Computed values

1. rock salt lanthanum monosulfide: PET-OMat-S (machine-learned potential) incompressibility 78 GPa [experiment: bulk modulus = 89 GPa]
2. IrCu11 (#12): PBEsol incompressibility 182 GPa
3. LiIrNiGa (#216): PET-OMat-S (machine-learned potential) incompressibility 154 GPa
4. Cu4HfGeO8 (#12): SevenNet-l3i5 (machine-learned potential) incompressibility 125 GPa
5. ordered Ba0.5Ca0.5InBi2 (#74): PET-OMAD-S (machine-learned potential) incompressibility 36 GPa
6. MnAl2B2 (#127): HSE06 (remark: doubtful) incompressibility 155 GPa
7. SrSnHf2O6 (#146): PBEsol incompressibility 81 GPa
8. Ru9Co (#187): PET-OMat-S (machine-learned potential) incompressibility 277 GPa
9. YNbNi2Sn2 (#160): MACE-MPA-0 (machine-learned potential) incompressibility 117 GPa
10. ZrNbNi12Sb2 (#139): r2SCAN incompressibility 194 GPa
11. NbMn8Fe3 (P3m1): SevenNet-0 (machine-learned potential) incompressibility 112 GPa
12. LiBaYICl5 (P1): PET-OMat-S (machine-learned potential) incompressibility 21 GPa
13. IrNi2Si4 (#166): MACE-MPA-0 (machine-learned potential) incompressibility 175 GPa
14. Zr4TiC4 (#87): PET-OMat-S (machine-learned potential) incompressibility 172 GPa
15. ordered NiGe0.5Si0.5 (#4): MACE-MPA-0 (machine-learned potential) incompressibility 157 GPa
16. uranium arsenide (#194), starting from the NiAs-type structure: LDA incompressibility 93 GPa [experiment: UAs (6-coordinated, Fm-3m): bulk modulus = 100.7 GPa]
17. Ga3PAs2 (#164): r2SCAN incompressibility 87 GPa
18. AuCu4In3 (#156): PET-OMat-S (machine-learned potential) incompressibility 77 GPa
19. 1T-palladium disulfide: r2SCAN+D3(BJ) incompressibility 53 GPa
20. Sr2TeBr2 (R-3m): rev-vdW-DF2 incompressibility 18 GPa
21. Cu6GaSb (#25): PET-OMat-S (machine-learned potential) incompressibility 105 GPa
22. Cd3Hg3SSe5 (Cm): MACE-MPA-0 (machine-learned potential) incompressibility 40 GPa
23. Au2Pb3 (#194): PBEsol incompressibility 67 GPa
24. CoWSb2 (#194): PET-OMat-S (machine-learned potential) incompressibility 134 GPa
25. Ni3FePt4 (#123): PET-OMat-S (machine-learned potential) incompressibility 180 GPa
26. Pb3SnSe4 (#65): r2SCAN incompressibility 52 GPa
27. Ba2ZnSbBi (#36): PET-OMat-S (machine-learned potential) incompressibility 29 GPa
28. FePt6Hg (#123): SevenNet-l3i5 (machine-learned potential) incompressibility 235 GPa
29. HfFeIr6 (#225): SevenNet-0 (machine-learned potential) (remark: not the ground state) incompressibility 307 GPa
30. ordered Sn0.125Ge0.75Si0.125 (#38): PBEsol incompressibility 65 GPa
31. Cu7Pb (#139): PBEsol incompressibility 132 GPa
32. V4AuAlB2 (#187): HSE06 incompressibility 183 GPa